Computed values

Crystal & Theory & Remark & Permeation barrier through the sheet from the upper side, relative to the adsorption site where the atom lands [eV] & Energy barrier for penetration through the sheet from below, measured from the landing site [eV] \\
\hline
one yttrium atom on an unsupported hexagonal BN monolayer with a 21.8° tilt boundary of five- and seven-membered rings, with N-N bonds & HSE06+rVV10 on r2SCAN+rVV10 geometries & not checked against measurements; a trap on the path costs more to leave; from below, a trap on the path costs more to leave; the highest hop lies on one face, not in the crossing & 0.33 & 0.53 \\